Calculated properties

Within LDA, a 2D form of monoclinic InS4Tl5 [C2/m] (1 layer) is found to have a calculated minimum direct energy gap of 1.102 eV.